Within HSE06 ΔSCF on r²SCAN+rVV10 geometries, a surface Hf atom (bonded to 7 O, and to Cl of the adsorbate; 1.5 Å below the adsorbate-free surface's top heavy atom) beside the adsorbed product of the step HfCl3* → HfCl2* + Cl* (earlier: HfCl4 dissociates at its bond to Cl) on clean ($\bar{1}$11)-oriented monoclinic HfO$_{2}$ surface (coverage 0.76 per nm²) (remark: its lab check passed, but had no case like this; its calibration, in a metal, may not carry over; the product may have lower forms; less sure for a transition metal in a compound) is found to have a core-level Hf 4f7/2 binding energy (from the vacuum level of the adsorbate-free surface, calibrated to one measured line) of 21.58 eV.
Within r²SCAN ΔSCF on r²SCAN+rVV10 geometries, a Hf atom (in C12H33HfN4; bonded to 4 N, and to O of the surface) of reacted Hf(NEtMe)4 (turned into C12H33HfN4 (with H from the slab, on O)) on α-quartz SiO$_{2}$(0001) with a geminal silanol density of 9.7 nm⁻² (coverage 0.70 per nm²) (remark: its lab check passed, but had no case like this; its calibration, in a metal, may not carry over; other products may be lower; less sure for a transition metal in a compound) is found to have a core-level Hf 4f7/2 binding energy (from the vacuum level of the adsorbate-free surface, calibrated to one measured line) of 20.63 eV.